With PBE+SOC, we obtain for cubic LaAlO3 in #221 a calculated VBM–CBM gap of 3.47 eV. In the lab, LaAlO3 (amorphous) shows a band gap of 5.6 eV.
With HSEsol, we obtain for VCr2AlO6 in #146 (+2% biaxial strain in the (0001) plane) (remark: not the ground state) a calculated VBM–CBM gap of 3.11 eV.